The reaction O-H* + HfCl4 → O-HfCl3* + HCl at a full inhibitor layer of (dimethylamino)dimethyl(octyl)silane (bound by SiMe2(nOct)(NMe2) + H* → SiC10H23* + C2H7N; 2.8 per nm²), less one molecule per cell, on a-SiO2 slab with 4.1 surface OH per nm² (1.45 nm² of surface per supercell) was studied in r2SCAN+rVV10 (remark: an unconfirmed saddle; one patch of a glass that a learned potential made; the reference layer relaxed to a lower form; the slab has a lower form), where its Bader charge of the reacting O atom at the transition state equals -1.48 e, its Bader charge of the reacting H atom at the transition state equals 0.46 e, its Bader charge of the reacting Hf atom at the transition state equals 2.49 e and its Bader charge of the reacting Cl atom at the transition state equals -0.47 e. Within transition-state theory on r2SCAN+rVV10, the reaction Hf(NMe2)4 → HfC8H24N4(H)* (in which the surface's O-H bond parts, with what it took from the surface in brackets; Hf(NMe2)4 = tetrakis(dimethylamido)hafnium) at a full inhibitor layer of 1,2-ethanedithiol (bound by ethanedithiol + OH* → C2H5S2* + H2O; 3.3 per nm²) on a-HfO2 slab with 6.7 surface OH per nm² (1.19 nm² surface unit cell, gas-phase pressure of 10 Pa) (remark: not checked against measurements; one patch of a glass that a learned potential made; with estimated vibrations) is found to have a log10 of the attempt frequency for reaction from the adsorbed state in s⁻¹ at 250 °C of 11.3 and a lg(k/s⁻¹) for the reaction starting from the adsorbed state, 250 °C of 7.1. The reaction [C2H2N3]* + Mo(CO)6 → [C2H2N3]Mo(CO)5* + CO at a full inhibitor layer of 1,2,4-triazole (bound by triazole → C2H2N3* + ½ H2; 5.6 per nm²), less one molecule per cell, on TiN (100), bare (1.78 nm² surface unit cell, gas-phase pressure of 10 Pa) was studied in transition-state theory on optB88-vdW//r2SCAN+rVV10 (remark: not checked against measurements; from a constrained structure, not a true saddle; with estimated vibrations), where its Arrhenius E_a of the reaction from the adsorbed state at 250 °C equals 1.42 eV, its lg(k/s⁻¹) for the reaction starting from the adsorbed state, 250 °C equals -3.1, its lg(k_rev/s⁻¹), T = 250 °C equals 4.8 and its lg of the reactive collision probability at the surface at 250 °C equals -11.2.